r2SCAN gives [1-210](20-25) STGB of hcp Ti (remark: not checked against measurements) a work of separation of the perfect crystal along the grain boundary planes of 4.18 J m⁻².